| formula | space group | method | remark | result |
|---|---|---|---|---|
| monoclinic As₂Te₃(100)/cubic BaSnO₃(100) stack | - | r2SCAN+rVV10 | - | work of separation (WoS) 0.324 J/m^2; shortest interatomic distance across the interface 2.97 Å; interfacial dipole shift -0.716 eV |
| orthorhombic Mg2 S1 Se2 Zn1 | #36 | HSE06 hybrid DFT | - | computed E_gap 3.54 eV |
| Au(100)/1L MoSi₂N₄ junction | - | r2SCAN+rVV10 | - | unrelaxed work of separation W_sep 0.486 J/m^2; interlayer spacing at the contact 3.11 Å; WF of the contact 5.14 eV; vacuum level shift on adding the 2D layer -0.766 eV |
| Pb(100)/1L ZrS₂ junction | - | r2SCAN+rVV10 with HSE06 band edges | this method failed a lab check: a barrier's change between two contacts, against spectra | Schottky barrier height for electrons 0.299 eV; Schottky barrier height for holes 1.69 eV |
| P63/mmc Lu(0001) on Fd-3m Si(111), fit 2 | - | r2SCAN+rVV10 | - | shortest interatomic distance across the interface 2.77 Å; interfacial dipole shift -0.746 eV |
| cubic Rb₂Se(111) with an orthorhombic Ca₃Ti₂O₇(110) overlayer | - | r2SCAN+rVV10 with HSE06 band edges | - | VBO (Ca₃Ti₂O₇ − Rb₂Se) -2.78 eV; CBO (Ca₃Ti₂O₇ − Rb₂Se) -1.37 eV |
| Hf3Cr on amorphous HfSiO4 | - | r2SCAN with HSE06 band edges | a learned potential made the glass; doubtful | Schottky barrier height for holes 4.76 eV |
| tetragonal TaRu(101)/cubic CeO₂(110) stack | - | r2SCAN+rVV10 | this method failed a lab check: work of separation | work of separation (WoS) 2.64 J/m^2 |